Al5N3PAs in #44, +1% (010) biaxial strain, out-of-plane dimension fixed by OFR2 -> average DOS within approximately ±0.2 eV of the Fermi level 0.034 states/eV per atom
RuCo3Al4 in #123 by DFT (r2SCAN) -> average DOS within approximately ±0.2 eV of the Fermi level 0.316 states/eV per atom, G_Hill 136.6 GPa, Young's modulus E in the Hill approximation 334.4 GPa, C11 355.9 GPa, C12 115.1 GPa, C13 127.5 GPa
Fe7Mn3 in #156 by DFT-PBEsol -> average DOS within approximately ±0.2 eV of the Fermi level 1.201 states/eV per atom
MgMnSi in P4/nmm, +2.4% uniaxial strain along [001] by rVV10 -> average DOS within approximately ±0.2 eV of the Fermi level 0.543 states/eV per atom, DOS spin polarization near E_F -2.96 %, maximum atom-resolved spin moment 1.887 μ_B, magnetocrystalline anisotropy energy (positive for an easy axis) 0.079 meV/atom, MAE per unit volume (positive for easy-axis anisotropy) 0.798 MJ/m³, orbital magnetic moment of the most magnetic element 0.031 μ_B
DyCu2Pb2 in I4/mmm by BEEF-vdW (remark: doubtful) -> average DOS within approximately ±0.2 eV of the Fermi level 1.281 states/eV per atom
Nb3B2 in P4/mbm by DFT-PBEsol -> average DOS within approximately ±0.2 eV of the Fermi level 0.291 states/eV per atom
Zn3SnO in #221 by DFT-PBEsol -> average DOS within approximately ±0.2 eV of the Fermi level 0.422 states/eV per atom
CoPt2Cu2Al in Fmm2, at 12 GPa by DFT (r2SCAN) (remark: doubtful: the cells may be in different spin or electronic states, so their differences needn't come from the stated change) -> average DOS within approximately ±0.2 eV of the Fermi level 0.629 states/eV per atom, DOS spin polarization near E_F -17.48 %, maximum atom-resolved spin moment 1.757 μ_B
RhCo6Pt in #123, (100)-plane biaxial strain: -1.5% by DFT (r2SCAN) -> average DOS within approximately ±0.2 eV of the Fermi level 0.718 states/eV per atom, DOS spin polarization near E_F -60.45 %, maximum atom-resolved spin moment 2.044 μ_B
V2PdAg in #123 by DFT (LDA) -> average DOS within approximately ±0.2 eV of the Fermi level 1.013 states/eV per atom, Fermi velocity averaged over the Fermi surface 3.001 10⁵ m/s
beta-WB in #63 by DFT-PBEsol -> average DOS within approximately ±0.2 eV of the Fermi level 0.401 states/eV per atom, Fermi velocity averaged over the Fermi surface 6.564 10⁵ m/s
BaAu2Al2 in P4/nmm, at 1 GPa by DFT (r2SCAN) -> average DOS within approximately ±0.2 eV of the Fermi level 0.569 states/eV per atom
Ag2Cd2InGa in Pm, +3.6% biaxial strain in the (001) plane, other dimensions held by optB88-vdW -> average DOS within approximately ±0.2 eV of the Fermi level 0.326 states/eV per atom
Ta2IrO6 in #164 by hybrid DFT (HSE06) -> average DOS within approximately ±0.2 eV of the Fermi level 0.261 states/eV per atom, G_Hill 114.6 GPa, Young's modulus E in the Hill approximation 303.3 GPa, C11 466.3 GPa, C12 206.7 GPa, C13 208.6 GPa
Ta2WCo5 in #47, pressurized to 4 GPa by DFT-PBEsol -> average DOS within approximately ±0.2 eV of the Fermi level 0.954 states/eV per atom
SrMg5 in #191 by vdW-DF3-opt2 -> average DOS within approximately ±0.2 eV of the Fermi level 0.569 states/eV per atom
A15 Mo3Si in #223, (001)-plane biaxial strain: +3% by revTPSS -> average DOS within approximately ±0.2 eV of the Fermi level 0.521 states/eV per atom, strain energy per atom 43.14 meV/atom, mean biaxial stress (tension positive) 15.09 GPa
Ag3Sn2 in #12 by WC -> average DOS within approximately ±0.2 eV of the Fermi level 0.329 states/eV per atom
PbAs in #194 by vdW-DF-cx -> average DOS within approximately ±0.2 eV of the Fermi level 0.447 states/eV per atom, Fermi velocity averaged over the Fermi surface 6.445 10⁵ m/s
B2 HfRu by DFT (r2SCAN) -> average DOS within approximately ±0.2 eV of the Fermi level 0.182 states/eV per atom, Fermi velocity averaged over the Fermi surface 7.851 10⁵ m/s, G_Hill 109.4 GPa, Young's modulus E in the Hill approximation 280.0 GPa, C11 414.7 GPa, C12 110.4 GPa
Mg2ScO4 in #139 by DFT (r2SCAN) -> average DOS within approximately ±0.2 eV of the Fermi level 0.750 states/eV per atom
Sn2Si4GeC in Pm, +1.12% shear strain between [001] and [010] by hybrid DFT (HSE06) -> average DOS within approximately ±0.2 eV of the Fermi level 0.035 states/eV per atom
Ca2NiAu3Ga4 in #115, (100)-plane biaxial strain: +2.4% by hybrid DFT (HSE06) -> average DOS within approximately ±0.2 eV of the Fermi level 0.376 states/eV per atom, mean biaxial stress (tension positive) 2.455 GPa
IrFeZn6 in #25 by hybrid DFT (HSE06) (remark: not the ground state) -> average DOS within approximately ±0.2 eV of the Fermi level 0.273 states/eV per atom, DOS spin polarization near E_F -17.05 %, maximum atom-resolved spin moment 2.980 μ_B
1T-CrTe2 in P-3m1, on the lattice of NbTe2 by hybrid DFT (HSE06) -> average DOS within approximately ±0.2 eV of the Fermi level 0.327 states/eV per atom, DOS spin polarization near E_F 31.57 %, maximum atom-resolved spin moment 3.224 μ_B
Y5N in #166, ε_[1-100] = -1.5%, uniaxial by DFT-PBEsol -> average DOS within approximately ±0.2 eV of the Fermi level 1.024 states/eV per atom, strain energy per atom 1.766 meV/atom, uniaxial stress (tension positive) -1.482 GPa
FeCo2Rh in #139 by DFT-PBEsol -> average DOS within approximately ±0.2 eV of the Fermi level 1.532 states/eV per atom, Fermi velocity averaged over the Fermi surface 2.396 10⁵ m/s, DOS spin polarization near E_F -6.15 %, maximum atom-resolved spin moment 2.546 μ_B, energy relative to the I-4m2 phase 2.72 meV/atom
Hf2Ge in #140, (110)-plane biaxial strain: -0.8% by HISS+SOC -> average DOS within approximately ±0.2 eV of the Fermi level 0.325 states/eV per atom
Hf3FeIr2 in #123, +2.4% (001) biaxial strain, out-of-plane dimension fixed by DFT (LDA) (remark: doubtful) -> average DOS within approximately ±0.2 eV of the Fermi level 0.762 states/eV per atom
SnSiP2 in #122, using the ZnSiP2 cell parameters by DFT (r2SCAN) -> average DOS within approximately ±0.2 eV of the Fermi level 0.539 states/eV per atom
Ni7Ga in #139 by DFT (r2SCAN) -> average DOS within approximately ±0.2 eV of the Fermi level 0.965 states/eV per atom, DOS spin polarization near E_F -58.96 %, maximum atom-resolved spin moment 0.767 μ_B
Ta7V in #47 by DFT (LDA) -> average DOS within approximately ±0.2 eV of the Fermi level 1.432 states/eV per atom